BeMgH4 in Pnma, #62 by HSEsol → calculated band gap 5.23 eV
CrNi4MgO7 in C2/m, #12 by HSE06 → calculated band gap 1.93 eV